Calculated properties

| formula | symmetry | method | result |
|---|---|---|---|
| Ag₄BiF₁₀ | I4/m | r2SCAN meta-GGA | N(E_F) including spin-orbit coupling 0.22 per eV per atom |
| TiNbSnN | P6̄m2 | r2SCAN meta-GGA | N(E_F) including spin-orbit coupling 0.43 per eV per atom |
| La₂Pt₄InSi₃ | P4̄m2 | r2SCAN meta-GGA | N(E_F) including spin-orbit coupling 0.48 per eV per atom |
| Ni₆Cu₅Sb | P2/m | r2SCAN meta-GGA | N(E_F) including spin-orbit coupling 0.50 per eV per atom |
| Hf2MnFe3 | P63/mmc | r2SCAN meta-GGA | N(E_F) including spin-orbit coupling 0.40 per eV per atom; cohesive energy E_c including the spin-orbit interaction 5.06 eV per atom |
| La₁₂Fe₆Sn | Im3̄ | r2SCAN meta-GGA | N(E_F) including spin-orbit coupling 0.95 per eV per atom |
| SrAu₄In₆ | I4̄2m | r2SCAN meta-GGA | N(E_F) including spin-orbit coupling 0.40 per eV per atom |
| Hf₃NiGa₂Al₃ | P6̄2m | r2SCAN meta-GGA | N(E_F) including spin-orbit coupling 0.61 per eV per atom |
| Zr3Co2Sn3 | Cmcm | r2SCAN meta-GGA | N(E_F) including spin-orbit coupling 0.76 per eV per atom |
| W₂MoAl₈ | C2/m | r2SCAN meta-GGA | N(E_F) including spin-orbit coupling 0.06 per eV per atom |
| Tl₃Cu₂PaS₆ | C2/m | r2SCAN+rVV10 | N(E_F) including spin-orbit coupling 0.06 per eV per atom |
| La₃Sb₂Se | P3̄m1 | r2SCAN+rVV10 | N(E_F) including spin-orbit coupling 0.34 per eV per atom |
| Sr3Au3Sn8 | C2/m | r2SCAN meta-GGA | N(E_F) including spin-orbit coupling 0.33 per eV per atom |
| Nb2Fe3Pt4 | C2/m | r2SCAN meta-GGA | N(E_F) including spin-orbit coupling 0.60 per eV per atom; cohesive energy E_c including the spin-orbit interaction 5.68 eV per atom |
| Mg3IrAl3Si2 | P-62m | r2SCAN meta-GGA | N(E_F) including spin-orbit coupling 0.40 per eV per atom; cohesive energy E_c including the spin-orbit interaction 3.88 eV per atom |
| SnNb₅Se₈ | C2/m | r2SCAN meta-GGA | N(E_F) including spin-orbit coupling 0.37 per eV per atom |
| NbPt₈ | I4/mmm | r2SCAN meta-GGA | N(E_F) including spin-orbit coupling 0.87 per eV per atom; cohesive energy E_c including the spin-orbit interaction 5.67 eV per atom |
| Ca6SnGe2 | Immm | r2SCAN meta-GGA | N(E_F) including spin-orbit coupling 0.20 per eV per atom |
| Sr₂Au₂Ga | C2/m | r2SCAN meta-GGA | N(E_F) including spin-orbit coupling 0.63 per eV per atom |
| V₄AuGeC₂ | P6̄m2 | r2SCAN meta-GGA | N(E_F) including spin-orbit coupling 0.63 per eV per atom |
| CaHfSe₃ | P6₃/mmc | r2SCAN+rVV10 | N(E_F) including spin-orbit coupling 0.05 per eV per atom |
| Tl₂Cu₃(AsF₆)F₆ | R3̄m | r2SCAN+rVV10 | N(E_F) including spin-orbit coupling 0.38 per eV per atom |
| Bi₃MnSe₆ | P2₁/m | r2SCAN+rVV10 | N(E_F) including spin-orbit coupling 0.34 per eV per atom |
| Hf2PtCu | P21/m | r2SCAN meta-GGA | N(E_F) including spin-orbit coupling 0.57 per eV per atom; cohesive energy E_c including the spin-orbit interaction 5.98 eV per atom |